Computed values

1. rhombohedral LaSn$_2$NbO$_6$ in R$\bar{3}$, No. 148: LAK (remark: doubtful: it includes the strain energy of another functional's geometry) ΔE$_f$ -2.44 eV/atom
2. orthorhombic Co$_3$Pd in Imm2, No. 44: r2SCAN (remark: doubtful: it includes the strain energy of another functional's geometry) ΔE$_f$ 0.07 eV/atom
3. Ca2TiBiO6 in R3: MS2 (remark: doubtful: it includes the strain energy of another functional's geometry) ΔE$_f$ -2.60 eV/atom
4. MgSnBr6 in R-3: r2SCAN ΔE$_f$ -1.16 eV/atom
5. cubic Pb$_7$SnTe$_8$ in Fm$\bar{3}$m, No. 225: PBEsol ΔE$_f$ -0.35 eV/atom
6. tetragonal Zr$_5$In$_2$Pb in I4/mmm, No. 139: TM (remark: doubtful: it includes the strain energy of another functional's geometry) ΔE$_f$ -0.33 eV/atom
7. monoclinic ordered Ga$_{0.5}$Al$_{3.5}$NAs$_3$ in Pm, No. 6: LDA (remark: doubtful: it includes the strain energy of another functional's geometry) ΔE$_f$ -0.54 eV/atom
8. rhombohedral ScCuF$_6$ in R$\bar{3}$m, No. 166: PBEsol ΔE$_f$ -2.26 eV/atom
9. rhombohedral Zr$_2$V$_3$Cr in R$\bar{3}$m, No. 166: PBEsol ΔE$_f$ 0.00 eV/atom
10. cubic ZrPdAuPb in F$\bar{4}$3m, No. 216: r2SCAN ΔE$_f$ -0.39 eV/atom
11. cubic AuGeSb in F$\bar{4}$3m, No. 216: OFR2 ΔE$_f$ 0.11 eV/atom
12. Rb3TlNa2Li2Te4 in Fmm2: r2SCAN ΔE$_f$ -1.10 eV/atom
13. tetragonal Os$_4$FeGa$_5$ in P4/mmm, No. 123: r2SCAN ΔE$_f$ 0.05 eV/atom
14. Rh3Cu2Ag2 in Amm2: LDA (remark: doubtful: it includes the strain energy of another functional's geometry) ΔE$_f$ 0.18 eV/atom
15. tetragonal NiCo$_6$Ag in P4/mmm, No. 123: PBEsol ΔE$_f$ 0.19 eV/atom
16. monoclinic distrontium stannate (Sr$_2$SnO$_4$) in P2$_1$/c, No. 14: r2SCAN ΔE$_f$ -2.55 eV/atom
17. triclinic Sn$_4$SbAs$_2$ in P1, No. 1: BEEF-vdW (remark: doubtful: it includes the strain energy of another functional's geometry) ΔE$_f$ 0.04 eV/atom
18. tetragonal ordered MgS$_{0.5}$Se$_{0.5}$ in I4$_1$/amd, No. 141: PBEsol ΔE$_f$ -1.37 eV/atom
19. monoclinic Sr$_2$ZrPbO$_6$ in P2$_1$/c, No. 14: PBEsol ΔE$_f$ -2.61 eV/atom
20. Ni2In-type Cu$_2$In: AM05 ΔE$_f$ 0.09 eV/atom; vs lab value: formation enthalpy = -24 kJ/mol (η)
21. hexagonal RbLiWO$_4$ in P6$_3$, No. 173: r2SCAN ΔE$_f$ -2.40 eV/atom
22. monoclinic CoPd$_2$NiGe$_8$ in C2, No. 5: PBEsol ΔE$_f$ -0.25 eV/atom
23. rhombohedral Al$_6$Ge$_5$ in R$\bar{3}$c, No. 167: MACE-MPA-0 (machine-learned potential) ΔE$_f$ 0.07 eV/atom
24. tetragonal Hf$_2$IrGe$_2$ in P4/mbm, No. 127: BEEF-vdW ΔE$_f$ -0.68 eV/atom